Calculated properties

- zinc blende SiGe (F-43m), vacancy on the Si sublattice neighboring a substitutional C impurity at the Si site, ordered-alloy cell, N↑ − N↓ equivalent to 1 μB with defect charge -1 and 0 μB with defect charge -2: HISS (remark: the spin is unsure; the same atoms are lower as another defect; a lower electronic state was found; such values missed their lab check) emission width at 0 K (hole capture at charge -2) 0.10 eV
- wurtzite GaN (P63mc), interstitial Co, net spin 3 μB at charge +2 and 2 μB at charge +1: DFT-r2SCAN (remark: such values missed their lab check) emission width at 0 K (electron capture at charge +2) 0.39 eV
- monoclinic ZrO2 (P21/c), Ge on Zr's site, net spin 1 μB at charge -1 and 0 μB at charge -2: DFT-r2SCAN (remark: one charge is never the lowest (negative U); the host also self-traps holes; such values missed their lab check) emission width at 0 K (hole capture at charge -2) 0.56 eV
- IGZO (P2/m), vacancy on the O sublattice neighboring a substitutional Hf impurity at the In site, cation-ordered cell, In site with 6 O neighbours (mean In–O 2.19 Å), O site with 1 Ga + 3 In neighbours (mean 2.15 Å), total moment 1 μB at q = +2 and 0 μB at q = +1, metastable configuration at q = +1: DD-r2SCAN (remark: one charge is never the lowest (negative U); the pair isn't bound at some charges; such values missed their lab check) emission width at 0 K (hole capture at charge +1) 0.46 eV